Q: What does optB88-vdW//rev-vdW-DF2 give for the reaction Ru(CH3C(O)CHC(CH2)O)(acac)* → Ru(acac)* + CH3C(O)CHC(CH2)O* on Al/Ru-terminated RuAl(110) (acac: acetylacetonate) (remark: the same calculation in rev-vdW-DF2 missed its lab check; DFT didn't follow the whole path)?
A: The activation barrier from the adsorbed reactant is 1.27 eV.

Task: estimate the RPBE//rev-vdW-DF2 result for CH<sub>4</sub> dissociation to CH<sub>3</sub> + H on Mo(321) with 7.2 preadsorbed CH<sub>3</sub> per nm² (1.11 nm² cell) (remark: the search may have missed a lower arrangement of the layer).
Answer: activation barrier from the adsorbed reactant 1.57 eV, reverse activation barrier from the separately adsorbed products 1.35 eV, energy of the transition state relative to the gas-phase reactant 1.67 eV and energy of the transition state less that on the clean surface, both relative to the gas 0.88 eV

Q: What does rev-vdW-DF2 give for the reaction RhCl(CO)2* → RhCl(CO)* + CO* on Rh(100) (remark: this method missed its lab check; it probably has a faster way to split)?
A: The activation barrier from the adsorbed reactant is 0.05 eV and the energy of the transition state relative to the gas-phase reactant is -3.97 eV.

Task: estimate the rev-vdW-DF2 result for CH<sub>3</sub>NH(a) → CH<sub>3</sub>N(a) + H(a) on the Al-terminated (100) face of NiAl (remark: this method missed its lab check).
Answer: activation barrier from the adsorbed reactant 1.17 eV

Q: What does optB88-vdW//rev-vdW-DF2 give for the surface reaction AlI<sub>3</sub>(ads) → AlI<sub>2</sub>(ads) + I(ads) on Al/Co-terminated CoAl(110) initially covered with 6.6 Cl adatoms per nm² (0.91 nm² cell) (remark: the same calculation in rev-vdW-DF2 missed its lab check on clean surfaces' barriers; the layer rearranges into a higher form than its reference, and a lower one may exist; the saddle has no imaginary mode on a rigid slab)?
A: The activation barrier from the adsorbed reactant is 0.75 eV.

Q: What does r2SCAN+rVV10//rev-vdW-DF2 give for SiH<sub>3</sub>SiH<sub>2</sub>SiH<sub>2</sub>* → SiH<sub>2</sub>SiH<sub>2</sub>* + SiH<sub>3</sub>* on the Ni/Si-terminated NiSi(010) surface (b < a < c) (remark: the same calculation in rev-vdW-DF2 missed its lab check; an adsorbate has partly split)?
A: The activation barrier from the adsorbed reactant is 0.52 eV.

Q: What does rev-vdW-DF2 give for the surface step Al(CH3)2(C5H5)* → Al(CH3)(C5H5)* + CH<sub>3</sub>* on RhAl(110), Al/Rh-terminated (remark: this method missed its lab check; an adsorbate's ring lies on the surface, and has nearly left its metal)?
A: The activation barrier from the adsorbed reactant is 0.15 eV.

Task: estimate the optB88-vdW//rev-vdW-DF2 result for MoOBr<sub>3</sub>(a) → MoBr<sub>3</sub>(a) + O(a) on the Si-terminated (110) face of Mo<sub>5</sub>Si<sub>3</sub> (remark: the same calculation in rev-vdW-DF2 missed its lab check).
Answer: activation barrier from the adsorbed reactant 0.25 eV

Q: What does rev-vdW-DF2 give for the reaction AlCl3* → AlCl2* + Cl* on Al-terminated Al3Ti(110) precovered with 17.9 Ti per nm² (1.4 nm² cell) (remark: this method missed its lab check on clean surfaces' barriers; the surface itself rearranges; the program warned about an electronic state; an adsorbed state may be short-lived; it may split as it lands)?
A: The activation barrier from the adsorbed reactant is 0.08 eV.

Q: What does r2SCAN+rVV10//rev-vdW-DF2 give for the reaction Al(N(CH3)2)(Me-amd)* → Al(N(CH3)2)* + Me-amd* on Al-terminated Ni2Al3(10-11) (Me-amd: N,N'-dimethylacetamidinate) (remark: the same calculation in rev-vdW-DF2 missed its lab check)?
A: The activation barrier from the adsorbed reactant is 0.83 eV.

Q: What does optB88-vdW//rev-vdW-DF2 give for the reaction Ru(C2H5)Cp(CO)2* → Ru(C2H4)Cp(CO)2* + H* on Ru(10-15) precovered with 8.9 CO per nm² (1.69 nm² cell) (remark: the same calculation in rev-vdW-DF2 missed its lab check on clean surfaces' barriers)?
A: The activation barrier from the adsorbed reactant is 1.20 eV.

Task: estimate the RPBE//rev-vdW-DF2 result for the reaction AlH(CH3)2* → Al(CH3)2* + H* on Al-terminated γ-TiAl(110) precovered with 17.5 Al per nm² (1.37 nm² cell) (remark: an adsorbed state may be short-lived).
Answer: activation barrier from the adsorbed reactant 0.55 eV and reverse activation barrier from the separately adsorbed products 0.24 eV